{"compound": "Pt3AuSn6", "space_group": "R-3m, rhombohedral", "system": "197Au Mössbauer spectrum", "method": "DFT (r2SCAN)", "quadrupole splitting (Au) [mm/s]": -2.69, "field gradient Vzz (Au) [×10²¹ V/m²]": -25.4, "field gradient's asymmetry (Au)": 0.00}
{"compound": "PtAuZn2", "space_group": "Pmm2, orthorhombic", "method": "DFT (r2SCAN)", "field gradient Vzz (Pt) [×10²¹ V/m²]": -13.6, "field gradient's asymmetry (Pt)": 0.10, "field gradient Vzz (Au) [×10²¹ V/m²]": -3.65, "field gradient's asymmetry (Au)": 0.83, "quadrupole coupling size (Au) [MHz]": 48.3, "highest NQR line (Au) [MHz]": 26.8}
{"compound": "rhombohedral LaAlO3", "space_group": "R-3c", "system": "Sr on La's site next to Sr on La's site", "method": "hybrid DFT (HSE06)", "transition level above valence band (0/-2) [eV]": 0.43, "transition level below conduction band (0/-2) [eV]": 5.04}
{"compound": "ScNiRh4In2", "space_group": "P4/mmm, tetragonal", "method": "r2SCAN + spin-orbit coupling", "magnetic anisotropy constant [MJ/m³]": 0.59, "magnetic anisotropy energy [meV per magnetic atom]": 0.45}
{"compound": "Ag3CoF7", "space_group": "P1, triclinic", "method": "r2SCAN+U", "mean Bader charge (Ag) [e]": 0.98, "mean Bader charge (Co) [e]": 1.96, "mean Bader charge (F) [e]": -0.70}
{"compound": "sphene (CaTiSiO5)", "space_group": "C2/c, monoclinic", "system": "niobium substituting for titanium (NbTi), in the growth that favours it most", "method": "r2SCAN with HSE06 band edges", "remark": "further charges may be stable", "formation energy with Fermi level in mid gap [eV]": -1.56}
{"compound": "HfTi8", "space_group": "I4/mmm", "method": "DFT (r2SCAN)", "electrons outside the atoms per formula unit": 0.09}
{"compound": "Cd2SnSiAs4", "space_group": "I-42m, tetragonal", "method": "HSE06 + spin-orbit coupling", "undoped carriers of each sign (300 K) [per cm³]": 1.3e+17, "undoped carriers of each sign (600 K) [per cm³]": 1.6e+18, "undoped carriers of each sign (900 K) [per cm³]": 7.5e+18}
{"compound": "LiPbCrO4", "space_group": "Imma", "method": "DFT (r2SCAN)", "Neel temperature [K]": 93, "mean field temperature [K]": 121, "Curie Weiss temperature [K]": -132, "magnon bandwidth [meV]": 22, "fastest magnon speed [km/s]": 15, "slowest magnon speed [km/s]": 5.6}
{"compound": "Ag2GaBO4", "space_group": "I-4, tetragonal", "system": "antisite gallium on the silver sublattice (GaAg), site 2a at 0 0 0", "method": "r2SCAN with HSE06 band edges", "remark": "further charges may be stable", "transition level above valence band (+1/0) [eV]": 2.04}
{"compound": "Ba4Cu", "space_group": "I4/m", "method": "DFT (r2SCAN)", "highest NQR line (Cu) [MHz]": 1.89}
{"compound": "La2FeRuSi2", "space_group": "P-4m2, tetragonal", "method": "r2SCAN + spin-orbit coupling", "magnetic anisotropy constant [MJ/m³]": -0.30, "magnetic anisotropy energy [meV per magnetic atom]": -0.23}
{"compound": "tetragonal scheelite BiVO4", "system": "antisite bismuth on the vanadium sublattice (Bi_V), in the growth that favours it most", "method": "r2SCAN with HSE06 band edges", "remark": "further charges may be stable", "formation energy with Fermi level in mid gap [eV]": 1.93}
{"compound": "α-AuSe", "method": "r2SCAN + spin-orbit coupling", "remark": "The undoped crystal's own electrons and holes change the coefficient by 10 μV/K or more up to 10²¹ per cm³ at 300 K, up to 10²¹ at 600 K and up to 10²¹ at 900 K, and the second set's often at heavier doping and lower temperature too. Those values, of which some even have their sign reversed, hang on the overlap, and on giving electrons and holes the same relaxation time. r2SCAN can close a real gap. HSE06 gives these bands no gap", "undoped Seebeck coefficient (300 K) [μV/K]": -4}
{"compound": "SrFeIrAs2", "space_group": "I-4m2, tetragonal", "method": "r2SCAN + spin-orbit coupling", "orbital moments (spins along c, Fe) [μB]": 0.003, "orbital moments (spins along [110], Fe) [μB]": 0.091}
{"compound": "Ca2Ge3O8", "space_group": "C2/m, monoclinic", "system": "oxygen self-interstitial (O_i), in the growth that favours it most", "method": "r2SCAN with HSE06 band edges", "formation energy with Fermi level at valence band top (charge +2) [eV]": 0.33}
{"compound": "Ba2Sr3Mg2", "space_group": "Cmmm, orthorhombic", "method": "DFT (r2SCAN)", "net magnetic moment [μB/atom]": 0.00}
{"compound": "Ni2Ir", "space_group": "Immm, orthorhombic", "method": "r2SCAN + spin-orbit coupling", "orbital moments (spins along c, Ni) [μB]": 0.023, "orbital moments (spins along c, Ir) [μB]": 0.120, "orbital moments (spins along b, Ni) [μB]": 0.059, "orbital moments (spins along b, Ir) [μB]": 0.094}
{"compound": "Ca6GaN5", "space_group": "P63/mcm", "system": "interstitial Ga", "method": "r2SCAN with HSE06 band edges", "remark": "further charges may be stable", "zero phonon line (hole capture at charge +2) [eV]": 0.82}
{"compound": "Ca2Mg(PO4)2·2H2O", "space_group": "P-1", "system": "Mg on Ca's site", "method": "r2SCAN with HSE06 band edges", "remark": "further charges may be stable", "transition level below conduction band (0/-2) [eV]": 0.18}
{"compound": "Cu13Al3", "space_group": "Amm2, orthorhombic", "method": "DFT (r2SCAN)", "width of hyperbolic range [eV]": 0.00}
{"compound": "Co2MnO6", "space_group": "C2/m, monoclinic", "method": "hybrid DFT (HSE06)", "calculated least direct gap [eV]": 2.40}
{"compound": "Co2NiGa2", "space_group": "Cmcm", "method": "r2SCAN + spin-orbit coupling", "magnetic anisotropy constant [MJ/m³]": 0.079, "magnetic anisotropy energy [meV per magnetic atom]": 0.014, "magnetic anisotropy field [T]": 0.38, "magnetic hardness parameter": 0.60, "bound on the energy product [kJ/m³]": 55}
{"compound": "VCrFeGa", "space_group": "F-43m", "method": "DFT (r2SCAN)", "plasma frequency [eV]": 3.70, "rms Fermi velocity [×10⁵ m/s]": 3.21, "resistivity times mean free path [×10⁻¹⁶ Ω m²]": 12.1, "spin polarisation of current [%]": 44}